According to optB86b-vdW, RuCo₂CuAl₄ (R-3m) has a D(E) averaged from about 0.4 eV below to about 0.4 eV above EF of 0.554 states/eV per atom.